{"formula": "amorphous InGaZnO₄ generated with a cooling rate of 270 K/ps", "case": "O atom (bonded to 2 In and 1 Ga; to 2 In, 1 Ga and 1 Zn without the defect; 3.62 Å from the defect) at interstitial H (charge -1; as a hydroxyl; nearest metals Zn at 2.5 Å, Ga at 2.8 Å, In at 2.9 Å, Zn at 3.0 Å and Ga at 3.1 Å)", "xc": "r2SCAN", "remark": "such values missed their lab check; a learned potential made the glass; metals trap two of the electrons, and in HSE06 such forms are almost never as stable as charge +1; includes a lasting rearrangement of the glass", "¹⁷O C_Q [MHz]": -1.95, "quadrupole asymmetry parameter η": 0.82}